Computed values

Ag_6 on bare Si(100)-p(2×2) featuring buckled surface dimers, no passivation, unreacted with the surface / HSE06+D3(BJ)//r2SCAN+rVV10 (remark: the same calculation in r2SCAN+rVV10 missed its lab check) / energy of the heaped or upright form less the flat-lying form: 0.99 eV
reaction CHC* → CH* + C* on Co/Si-terminated CoSi(100) precovered with 12.8 Si per nm², A = 1.17 nm² / rev-vdW-DF2 (remark: this method missed its lab check on clean surfaces' barriers; the surface itself rearranges; the barrier may be too high, as the path starts above the reactants' lowest state; the products may have a lower form, or attract) / activation energy of the reverse reaction from the separately adsorbed products: 0.78 eV
MoO2Cl2_ad on the Si termination of tetragonal MoSi2(112) already bearing O adatoms at an areal density of 7.3 nm⁻², A = 1.24 nm² / rev-vdW-DF2 (remark: this method missed its lab check on clean surfaces; the surface itself rearranges; an adsorbed state may be short-lived; it may split as it lands; the layer has a lower arrangement that the search missed; may include a further rebuilding of the surface) / surface binding energy of the adsorbate, Eb (negative if bound): -3.31 eV
asymmetric 29° grain boundary (3 -1 0)/(-1 1 0) in δ-Ni2Si / DFT-r2SCAN (remark: may depend on the cell's size) / excess volume per area, ΔV/A: 0.29 Å / minimum Si-Si internuclear distance: 2.51 Å / nearest-neighbour Si–Ni spacing (minimum): 2.18 Å / minimum Ni-Ni internuclear distance: 2.39 Å